| Formula | Symmetry | System | Theory | Calculated minimum direct energy gap [eV] |
|---|---|---|---|---|
| wurtzite-derived Zn2PN3 | - | +2% uniaxial strain along [100], other dimensions held | HSE | 4.853 |
| Y2InTaO7 | Ama2, orthorhombic | - | DD-r²SCANH+SOC | 5.905 |